Computed values

Q: What does r2SCAN give for orthorhombic Ga2InSc2Lu2N7 [Imm2, orthorhombic]?
A: The hole eff. mass (directional harmonic avg.) is 0.450 m₀.

Q: What does PBE+D3 give for trigonal HgCd5S2Se4 [P3m1, trigonal]?
A: The hole eff. mass (directional harmonic avg.) is 0.191 m₀.

Task: estimate the PBE result for SnO2 [C2/c] (remark: doubtful).
Answer: hole eff. mass (directional harmonic avg.) 1.434 m₀

Task: estimate the PBE result for monoclinic Al2Sc2GaYN6 [C2, monoclinic] (at 4 GPa).
Answer: hole eff. mass (directional harmonic avg.) 0.484 m₀

Q: What does GFN1-xTB (tight binding) give for rhombohedral AlB4N5 [R3m, rhombohedral] (biaxial ε_∥ = -1%, (10-10) plane)?
A: The hole eff. mass (directional harmonic avg.) is 2.785 m₀, the energy relative to the unstrained structure is 3.098 meV per atom and the mean in-plane stress σ_∥ (positive = tensile) is -7.263 GPa.

Task: estimate the mBJ result for akimotoite (MgSiO3) [R-3] (-1% biaxial strain in the (0001) plane) (remark: doubtful).
Answer: hole eff. mass (directional harmonic avg.) 4.088 m₀

Task: estimate the PBEsol result for HfWO5 [Pm].
Answer: hole eff. mass (directional harmonic avg.) 2.154 m₀

Task: estimate the rev-vdW-DF2 result for orthorhombic ordered WS1.5Te0.5 [Imm2, orthorhombic].
Answer: hole eff. mass (directional harmonic avg.) 1.327 m₀

Task: estimate the PBE result for orthorhombic ordered Ti0.5Zr0.5O2 [Cmmm, orthorhombic] (at the lattice parameters of HfZrO4).
Answer: hole eff. mass (directional harmonic avg.) 2.163 m₀

Q: What does r2SCAN give for monoclinic Cd6TeS3Se2 [Cm, monoclinic] (ε_biax = +1% in the (001) plane, all other strains zero) (remark: doubtful)?
A: The hole eff. mass (directional harmonic avg.) is 0.376 m₀.

Task: estimate the PBEsol result for tetragonal lead metastannate (PbSnO3) [P4mm, tetragonal] (at the lattice parameters of PbTiO3).
Answer: hole eff. mass (directional harmonic avg.) 0.665 m₀

Q: What does rev-vdW-DF2 give for trigonal GaIn3Se2S2 [P3m1, trigonal] (remark: doubtful: the gap is so narrow that the bands may be inverted)?
A: The hole eff. mass (directional harmonic avg.) is 0.119 m₀.

Q: What does PBE give for tetragonal TiHfSr2O6 [P4/mmm, tetragonal] (remark: doubtful)?
A: The hole eff. mass (directional harmonic avg.) is 1.367 m₀.

Task: estimate the r2SCAN result for orthorhombic silver(I) chromate (Ag2CrO4) [Cmcm, orthorhombic] (at the lattice parameters of Na2CrO4).
Answer: hole eff. mass (directional harmonic avg.) 1.210 m₀

Task: estimate the LDA result for orthorhombic Al3PN2 [Cmc21, orthorhombic] (remark: doubtful).
Answer: hole eff. mass (directional harmonic avg.) 1.658 m₀

Task: estimate the LDA result for monoclinic ZrHf3S5Se3 [Pm, monoclinic] (under uniaxial strain of +1.5% in the [100] direction) (remark: doubtful: the gap is so narrow that the bands may be inverted).
Answer: hole eff. mass (directional harmonic avg.) 0.328 m₀